Computed values

PET-OMat-S (machine-learned potential) gives the aluminum indium gallium telluride AlIn2GaTe4 in I422 (remark: doubtful: the cell and its end members may not have kept one structure) an enthalpy of mixing ΔH_mix from the I422 end members In3GaTe4 and Al3GaTe4 of 114.4 meV/atom.